Al4Sn in I4/m by DFT (LDA) → density of states within about 0.2 eV of the Fermi level 0.431 states/eV per atom
GaYZn in P63mc, #186, under 12 GPa pressure by DFT-r2SCAN → density of states within about 0.2 eV of the Fermi level 0.122 states/eV per atom
Cu2GaZn3 in P-4m2, #115, lattice fixed to that of Cu2GaAl3 by r2SCAN+rVV10 → density of states within about 0.2 eV of the Fermi level 0.310 states/eV per atom
Cs2F5Zn in P4/mmm, #123, under biaxial strain of +2% in the (001) plane by DFT-PBEsol (remark: doubtful: the average over energy may be far from the value at the Fermi level itself, and can even change the other way) → density of states within about 0.2 eV of the Fermi level 0.877 states/eV per atom